First-principles data

Compound & Symmetry & System & Functional & Remark & Principal ¹⁴N hyperfine value (smallest in size) [MHz] & Principal ¹⁴N hyperfine value (middle in size) [MHz] & Principal ¹⁴N hyperfine value (largest in size) [MHz] & Core-polarization part of the isotropic ¹⁴N hyperfine coupling [MHz] \\
\hline
wurtzite AlN & P63mc & C on N's site next to Ca on Al's site, charge +1, spin 1/2, about Cs symmetry, nucleus: N with 3 Al at 1.90 to 1.94 Å and 1 Ca at 2.23 Å, with the most spin & HSE & this charge is never the stable one & -12.8 & -12.8 & 92.6 & -34.9 \\